In4PAs3 (space group R-3m), (10-10) surface, 3.4 Å film
functional: GGA-PBEsol
surface energy: 0.58 J/m²

Ga2Hf5Sb (space group Fmmm, orthorhombic), As_Sb center, 1 in every 4 substituted
functional: HSE
density of states within about 0.4 eV of the Fermi level: 0.754 states/eV per atom

YTiF6 (space group Fm-3m), (001) surface, 12.4 Å film
functional: r²SCAN
spin polarisation near the Fermi level: 100 %
largest spin moment on one atom: 0.878 μB

Ge3Si3Ta2W(001) slab (space group C2, monoclinic), 6.6 Å thick film
functional: HSE
remark: doubtful: it includes the strain energy of another functional's geometry
surface energy: 2.18 J/m²

CGe2Si3 (space group P3m1, trigonal), neutral V_Ge center (site 1 of 2), 24-atom host supercell, chemical potentials taken from the elemental phases
functional: rSCAN
remark: doubtful: it includes the strain energy of another functional's geometry
defect formation energy: 2.47 eV

CoNiGe (space group P-62m), (10-10) surface, 22.8 Å film
functional: r²SCAN
net moment: 0.40 μB per atom

Rb2NbI6 (space group Fm-3m)
functional: r²SCAN
density of states within about 0.4 eV of the Fermi level: 0.768 states/eV per atom

Zn2InAsN4 (space group Pmn21)
functional: r²SCAN
remark: doubtful: it includes the strain energy of another functional's geometry
energy of formation: -0.11 eV per atom